Crystal; Space group; Functional; Result
GdTl3; Pm-3m; DFT (r2SCAN); "plasma energy 5.47 eV; rms Fermi velocity ⟨v_F²⟩^(1/2) 7.62 ×10⁵ m/s; ρ0λ product 13.8 ×10⁻¹⁶ Ω m²"
Fe2 I8 Y1; #12; r²SCAN+U+rVV10; magnetic moment 0.00 μB per atom
Na2TlPuO6; P21/c; DFT (r2SCAN); magnitude of ms(Pu) with SOC 0.99 μ_B
Br12 Cs4 In1 Sb1; #123; r²SCAN+rVV10; "convex hull distance ΔE_hull 0.0 meV/atom; atomisation energy per atom 2.85 eV/atom; ρ_calc 4.61 g/cm3; energy of formation including the spin-orbit interaction -1.386 eV/atom"